Calculated properties

subsurface H interstitial in RuAl(110) (Al/Ru termination), H: 1.3 at./nm², strongest-binding site 2.15–4.3 Å deep | rev-vdW-DF2 (remark: this method missed its lab check on pure metals) | dissociative absorption energy of gaseous H₂ per H atom (negative for exothermic uptake) 0.37 eV | energy referenced to hydrogen adsorbed on the surface 1.04 eV